## Pd2AuIn4 (C2/m)
BLYP results
mean atomic volume: 24.6 Å3/atom